Compound	Symmetry	System	Method	Remark	Result
ordered KAl₀.₅In₀.₅Te₂	No. 121	-	BEEF-vdW	-	hole mass (harmonic mean over directions) 0.696 m_e; shear modulus (Hill average) 10.92 GPa; Young's modulus (Hill average) 27.27 GPa; elastic constant C11 28.81 GPa; elastic constant C12 12.14 GPa
cesium strontium fluoride (Cs₂SrF₄)	No. 139	+1% biaxial strain in the (001) plane	r²SCAN	without LO-TO splitting	highest zone-center phonon 349 cm⁻¹
Zn₂CdS₂Se	No. 119	at 1 GPa	PET-OMat-S (machine-learned potential)	-	volume 23 Å³ per atom
Bi₂MnTiBaO	No. 47	-	GGA-PBEsol	doubtful: it relaxed to a cell whose proportions differ from the given one's by over 8%	lowest optical phonon at the zone centre (negative if imaginary) 67.22 cm⁻¹
ordered In₀.₅Ga₀.₂₅Al₀.₂₅P₀.₇₅Sb₀.₂₅	No. 8	+1% biaxial strain in the (001) plane	r²SCAN	without LO-TO splitting	highest zone-center phonon 377 cm⁻¹
GaB₂N₂P	No. 119	at 6 GPa	r²SCAN	-	change in volume -2.608 %
Fe₂Co₂Al intermetallic	No. 166	-	GGA-PBEsol	-	volume 11 Å³ per atom
Ti₃Mg₅ intermetallic	No. 47	on the lattice of Ti3In5	TM	-	magnetic moment 0.4 μB per atom